4-atom Ru cluster adsorbed on Si(111) whose top Si atoms each carry one CH3, best structure from the search, no reaction with the substrate
functional: rev-vdW-DF2
remark: the same calculation in r2SCAN+rVV10 missed its lab check; may include a change of the surface itself; an atom lies within the surface; includes the cost of raising sunken adatoms to the surface; rests on an intact structure that is metastable against reacting with the surface
binding energy of one atom to the rest of the adsorbed cluster, relative to an isolated adatom (positive if bound): 0.04 eV